Compound; Symmetry; Method; Remark; Formation energy [eV/atom]
AlN4Sc2Y; P2/m, #10; PBEsol; -; -1.74
C2NbSi; P-4m2, #115; r2SCAN; -; 0.14
Li2O6SbTa; R3, #146; PBE; -; -2.21
CrO4Sn; Cmmm, #65; BLYP; doubtful: it includes the strain energy of another functional's geometry; -1.73
AsFPSb2; C2/m, #12; LDA; -; -0.45
Na3SbAs2I2; Fmm2; PET-OMAD-S (machine-learned potential); doubtful: it relaxed to a cell whose proportions differ from the given one's by over 8%; -0.42
Zr3O; P6322; LDA; doubtful: it includes the strain energy of another functional's geometry; -1.61
CaO6PbRu2; I-42m, #121; SevenNet-0 (machine-learned potential); -; -1.38
BiGa2In2P3; Cm, #8; r2SCAN; doubtful: it includes the strain energy of another functional's geometry; -0.25
O6Pb2SbTa; Amm2, #38; PBE; doubtful: it includes the strain energy of another functional's geometry; -1.64
Co3PtSi4; R3; PBEsol; doubtful: it includes the strain energy of another functional's geometry; -0.59
ordered Ge0.25Si0.75O2; C2/m, #12; SevenNet-l3i5 (machine-learned potential); -; -2.35
ordered Zr0.5Ti0.5Si; Cmmm, #65; LDA; doubtful: it includes the strain energy of another functional's geometry; -0.58
Hf2O6PbSr; P4/mmm, #123; PBEsol; -; -3.05
GeSc2SiV2; P4mm, #99; r2SCAN; -; -0.70
Cs2IBr; Fm-3m; PBEsol; -; -1.78